Calculated properties

Sc3In2N5 (R-3m), Sc(In)^0 defect, cell size N_atoms = 30
functional: DFT-LDA
calculated maximum bandgap in the neighbourhood of the Fermi energy: 1.050 eV
calculated electronic gap between occupied and empty levels: 1.050 eV